crystal  space group  system  theory  remark  result
FeCo3  P4/mmm  +1% biaxial strain in the (001) plane  MACE-MPA-0 (machine-learned potential)  doubtful: it relaxed to a cell whose proportions differ from the given one's by over 8%  E_strain 0.488 meV per atom; average in-plane normal stress (+ tensile, − compressive) 0.650 GPa
diamond (C)  -  -1% (001) biaxial strain  DFT (LDA)  -  E_strain 4.093 meV per atom; average in-plane normal stress (+ tensile, − compressive) -12.11 GPa
ZrPtS2Se2  -  nanosheet, under an in-plane biaxial strain of +1.6%  DFT-PBE  -  E_strain 4.528 meV per atom; mean in-plane 2D stress (positive = tensile) 1.201 N/m
MnSe  No. 166  +1% (0001) biaxial strain  DFT-HSE06  doubtful: it includes the strain energy of another functional's geometry  E_strain -1.953 meV per atom
KLiTa2O6  No. 146  +1.5% (0001) biaxial strain  SevenNet-l3i5 (machine-learned potential)  -  E_strain 4.168 meV per atom; average in-plane normal stress (+ tensile, − compressive) 3.761 GPa
TaCoCu  No. 63  sheared by +4.5% between the [001] and [010] axes  PET-OMat-S (machine-learned potential)  -  E_strain 5.876 meV per atom; τ 3.159 GPa
MgZnO2  No. 6  +1% (001) biaxial strain  PET-OMat-S (machine-learned potential)  -  E_strain 2.023 meV per atom; average in-plane normal stress (+ tensile, − compressive) 3.232 GPa
SiO2  No. 70  uniaxial ε_[100] = +1%, ε⊥ = 0  BKS (force field)  -  E_strain 0.969 meV per atom; uniaxial stress (tension positive) 2.266 GPa
Ge3Si  No. 156  sheared by +3.6% between the [1-100] and [0001] axes  DFT-PBEsol  -  E_strain 3.495 meV per atom; τ 1.432 GPa
MnS  Cmc21  +3% shear strain between [100] and [010]  MACE-MPA-0 (machine-learned potential)  doubtful  E_strain 0.525 meV per atom; τ 0.244 GPa
SnSiO4  No. 65  +2.4% (001) biaxial strain  r2SCAN+D3(BJ)  -  E_strain 14.52 meV per atom; average in-plane normal stress (+ tensile, − compressive) 10.01 GPa
InN  -  -3% (10-10) biaxial strain  AM05  -  E_strain 17.56 meV per atom; average in-plane normal stress (+ tensile, − compressive) -5.970 GPa
TaNbW2  P2/m  +3% uniaxial strain along [010]  MACE-MPA-0 (machine-learned potential)  -  E_strain 11.20 meV per atom; uniaxial stress (tension positive) 7.195 GPa
Ru4PtCu4Al3  No. 8  +1% (001) biaxial strain  MACE-MPA-0 (machine-learned potential)  -  E_strain 1.960 meV per atom; average in-plane normal stress (+ tensile, − compressive) 1.962 GPa
BaAg2TiSe4  No. 23  -3% (010) biaxial strain  DFT-PBEsol  -  E_strain 7.687 meV per atom; average in-plane normal stress (+ tensile, − compressive) -1.560 GPa
GaAlN2  No. 156  ε_[11-20] = -0.75%, uniaxial  DFT (LDA)  -  E_strain 0.627 meV per atom; uniaxial stress (tension positive) -2.411 GPa
Pb3ZrTi2O9  No. 25  ε_[100] = -0.75%, uniaxial  DFT (LDA)  -  E_strain 0.359 meV per atom; uniaxial stress (tension positive) -1.187 GPa
anti-CdCl2-type Cs2O  No. 166  -1% (0001) biaxial strain  PET-OMat-S (machine-learned potential)  -  E_strain 0.552 meV per atom; average in-plane normal stress (+ tensile, − compressive) -0.251 GPa
Hg2SSe  No. 8  +0.8% (010) biaxial strain  Stillinger-Weber (force field)  -  E_strain 0.946 meV per atom; average in-plane normal stress (+ tensile, − compressive) 0.711 GPa
Cs2RbF3  No. 139  -1.2% (110) biaxial strain  DFT-PBE  -  E_strain 1.124 meV per atom; average in-plane normal stress (+ tensile, − compressive) -0.576 GPa
Sn2HfS6  P-3m1  -3% biaxial strain in the (0001) plane  PET-OMAD-S+D3(BJ) (machine-learned potential)  -  E_strain 20.17 meV per atom; average in-plane normal stress (+ tensile, − compressive) -5.465 GPa
Ga3AlO6  No. 8  ε_[001] = -2%, uniaxial  GFN1-xTB (tight binding)  -  E_strain 2.561 meV per atom; uniaxial stress (tension positive) -3.731 GPa
Au3CuSn4  No. 10  ε_[001] = -3%, uniaxial  PET-OMat-S (machine-learned potential)  -  E_strain 3.567 meV per atom; uniaxial stress (tension positive) -1.863 GPa
MgZnSn2O6  R3  -1% biaxial strain in the (0001) plane  PET-OMat-S (machine-learned potential)  -  E_strain 2.488 meV per atom; average in-plane normal stress (+ tensile, − compressive) -3.337 GPa
SrGaGeH  No. 156  +2% (10-10) biaxial strain  DFT-PBEsol  -  E_strain 4.703 meV per atom; average in-plane normal stress (+ tensile, − compressive) 1.907 GPa
Heusler MgNi2In  -  +0.75% (001) biaxial strain  DFT-r2SCAN  doubtful: it includes the strain energy of another functional's geometry  E_strain 1.321 meV per atom
Sc2YN3  No. 164  +1% (0001) biaxial strain, out-of-plane dimension fixed  PET-OMat-S (machine-learned potential)  -  E_strain 3.415 meV per atom; average in-plane normal stress (+ tensile, − compressive) 4.281 GPa
CsW3Cl9  No. 147  -0.8% (0001) biaxial strain  DFT-PBEsol  -  E_strain 0.317 meV per atom; average in-plane normal stress (+ tensile, − compressive) -0.160 GPa
IrPtSi2  No. 26  sheared by +1.8% between the [010] and [100] axes  PET-MAD-S 1.6 (machine-learned potential)  -  E_strain 1.849 meV per atom; τ 2.248 GPa
VNbS4  -  nanosheet, under an in-plane biaxial strain of +2%  DFT-PBEsol  doubtful  E_strain 3.997 meV per atom; mean in-plane 2D stress (positive = tensile) 2.246 N/m
Sn2S3Se  No. 44  ε_[100] = +1.2%, uniaxial  PET-OMAD-S (machine-learned potential)  -  E_strain 0.681 meV per atom; uniaxial stress (tension positive) 0.787 GPa
BaSrZr2O6  No. 123  -2.4% (110) biaxial strain  MACE-MPA-0+D3(BJ) (machine-learned potential)  -  E_strain 16.90 meV per atom; average in-plane normal stress (+ tensile, − compressive) -7.891 GPa